Simulation summary

DFT (LDA) predicts that B_{Si} (site 2 of 2) in SnGe5Si2 (P3m1) (on 1 of 8 sublattice sites) (remark: doubtful) has a N(E) within ~0.4 eV of EF of 0.081 states/eV per atom.
HSE06@PBE predicts that Mg2Cl3Br (P3m1) has a theoretical maximum bandgap in the neighbourhood of the Fermi energy of 5.801 eV and a theoretical HOMO-LUMO gap of 5.801 eV.
DFT (PBEsol) gives Ge4Si3C (P3m1) a N(E) within ~0.4 eV of EF of 0.120 states/eV per atom.
DFT (PBEsol) gives neutral V_{O} (next to 2 Nb) in TiNbSr2O6 (P4/mmm) (30 atoms per supercell) a N(E) within ~0.4 eV of EF of 0.271 states/eV per atom.